First-principles data

DFT-HSE06 predicts that the (100) surface of K2NiF4-type Ca2SiO4 in I4/mmm (7.1 Å film) has an EA of 1.2 eV.
DFT-PBEsol gives monoclinic La2CrO6 (001) in C2/c (film thickness 16.0 Å) an EA of 3.3 eV.
DFT-HSE06 predicts that monoclinic Cu2ZnSiSSe3 (010) in Cm (film thickness 7.7 Å) has an EA of 3.8 eV.
rVV10 predicts that monoclinic Al2O3 (010) in P2_1/c (film thickness 18.0 Å) has an EA of 4.3 eV. Measurements on Al2O3 (amorphous) find an electron affinity of 3 eV.
r2SCAN+SOC predicts that the (11-20) surface of KTlAu2Te2 in P-3m1 (11.6 Å film) has an EA of 3.6 eV.
DFT-PBEsol predicts that tetragonal NaBTiO4 (100) in I-4 (film thickness 4.9 Å) has an EA of 1.8 eV.
DFT-r2SCAN predicts that a (110)-oriented film of Sr2V2O7 (~12 Å thick, indexed on the ordered crystal's axes, outermost O replaced by S) has an EA of 4.0 eV.
HSE12s gives cubic LaOH (110) in F-43m (film thickness 7.9 Å) an EA of 0.9 eV.
WC predicts that tetragonal HfGeO4 (100) in P-42_1m (film thickness 6.9 Å) has an EA of 4.3 eV.
DFT-r2SCAN gives monoclinic SnBiSe3 (010) in P2_1/m (film thickness 8.1 Å) an EA of 4.1 eV.
DFT-HSE06 predicts that monoclinic Mg2ZnTe3 (010) in Cc (film thickness 6.7 Å) has an EA of 3.4 eV.
DFT-HSE06 predicts that monoclinic LiPoO2Br (001) in P2_1/m (film thickness 14.3 Å) has an EA of 3.7 eV.
rMS-RPBEl gives cubic LaNiBi (110) in F-43m (film thickness 9.4 Å) an EA of 2.7 eV.
DFT-PBEsol gives cubic CaZrF6 (001) in Fm-3m (film thickness 4.3 Å) an EA of 2.7 eV.
DFT-HSE06 predicts that a (001)-oriented film of CuBiO3 (~13 Å thick, indexed on the ordered crystal's axes, outermost Bi replaced by P) has an EA of 6.5 eV.
DFT-PBEsol predicts that trigonal CaGeSeO6 (11-20) in P312 (film thickness 4.9 Å) has an EA of 4.1 eV.
PBEsol+D3 predicts that rhombohedral GaP (0001) in R-3m (film thickness 6.4 Å) has an EA of 3.0 eV. When GaP (cubic, F-43m) is measured, the electron affinity is 4 eV.
MS1 gives trigonal KBiS2 (10-10) in P-3m1 (film thickness 14.0 Å) an EA of 3.3 eV.
HISS gives orthorhombic InGa4P4Sb (100) in Imm2 (film thickness 7.9 Å) an EA of 3.8 eV.
r2SCAN+rVV10 gives monoclinic Sr2PbSnO6 (010) in P2_1/c (film thickness 11.8 Å) an EA of 5.1 eV.
DFT (LDA) gives baddeleyite TiO2 (010) (film thickness 4.9 Å) an EA of 4.2 eV. Experimentally, TiO2 (phase not stated) has an electron affinity of 4.1 eV.
WC predicts that tetragonal LuAgTe2 (100) in P-42_1m (film thickness 3.4 Å) has an EA of 4.1 eV.
r2SCAN+D3(BJ) predicts that a sheet of ZrS2I2 in P-1 (1 layer) has an EA of 4.6 eV.
DFT-HSE06 gives a (100)-oriented film of Ba2CdB2O6 (about 8 Å thick, with lead in place of the outermost barium) an EA of 2.4 eV.